Calculated properties

Calculations on aqueous [Al(SO4)(OH)(H2O)4] (octahedral, singlet, ligand bound by 1 sulfuryl O; ligand, in any protonation state: sulfate) with B3LYP-D4/C-PCM with 12 explicit outer waters yield a mean bond length from Al to the ligand's sulfuryl O of 1.913 Å, an average aluminum–hydroxide bond distance of 1.832 angstrom, a mean Al–O(H2O) bond length of 1.946 angstrom, a H-bond count with outer waters (solute as donor) of 6 and a no. of H-bonds accepted from outer H₂O of 7. With ωB97M-V//ωB97X-D3(BJ), we obtain for the gas-phase silylation reaction VOCl3 + Si2H6 → VO(SiH3)Cl2 + SiH3Cl an Eckart tunneling coefficient of the highest-lying transition state at 100 °C of 1, an Eckart tunneling coefficient of the highest-lying transition state at 200 °C of 1, an Eckart tunneling coefficient of the highest-lying transition state at 300 °C of 1 and an Eckart tunneling coefficient of the highest-lying transition state at 400 °C of 1. With PBEsol on r2SCAN+rVV10 geometries, we obtain for a free-standing (010) film of 6 cation layers cut from monoclinic (P21/c) HfO2 (with 1 HF taken up on each face per 26 Å² cell) (remark: not checked against measurements; sensitive to the arrangement of H) a vacuum-level difference ΔE_vac between the two sides (absolute value) of 0.00 eV. With LAK, we obtain for Zr4CuP (P4/mcc) (r2SCAN structure) a v_F (Fermi-surface average) of 3.45 ×10⁵ m/s. With HSE, we obtain for monoclinic Hf0.5Zr0.5O2, space group P21/c, doped with iron (12.5% of cation sites) and containing 3.12% compensating oxygen vacancies (stress-free, one quasi-random Hf14Zr14Fe4O62 cell) a mean static relative permittivity at constant strain of 18.3, a lowest principal static dielectric constant at constant strain of 16.1, an intermediate principal component of the static permittivity tensor (clamped) of 18.7 and a greatest principal value of the static relative permittivity tensor at zero strain change of 20.1. With scalar-relativistic MP2, we obtain for the isolated neutral Br–Cd diatomic system (lowest electronic state found, head-on collision, by centre-of-mass energy) (remark: not checked against measurements) a closest-approach distance at 1 eV of 1.960 angstrom, a closest-approach distance at 3 eV of 1.853 angstrom, a closest-approach distance at 10 eV of 1.655 angstrom, a closest-approach distance at 30 eV of 1.419 angstrom, a closest-approach distance at 100 eV of 1.141 angstrom and a closest-approach distance at 300 eV of 0.908 angstrom. Calculations on tricarbonyl(trimethylenemethane)ruthenium adsorbed on amorphous MoO3 with 4.1 OH/nm² (model of the native oxide on Mo) (1.46 nm² cell) with transition-state theory on HSE06-D3(BJ)//r2SCAN+rVV10 (remark: not checked against measurements; one patch of a glass that a learned potential made) yield an activation energy of non-dissociative desorption at 250 °C (Arrhenius) of 0.60 eV, a log10 of the rate coefficient for molecular desorption in s⁻¹ at 150 °C of 10.0, a log10 of the rate coefficient for molecular desorption in s⁻¹ at 250 °C of 11.4, a log10 of the rate coefficient for molecular desorption in s⁻¹ at 350 °C of 12.4 and a log10 of the rate coefficient for molecular desorption in s⁻¹ at 450 °C of 13.0. With ωB97M-V//ωB97X-D3(BJ), we obtain for gaseous SeMe2 (name: dimethylselenium) a Se 4p character of the vertically ionized orbital of 92 %, a H 1s character of the vertically ionized orbital of 7 % and a root-mean-square (RMS) radius of the orbital from which the electron is removed in vertical ionization of 1.5 angstrom.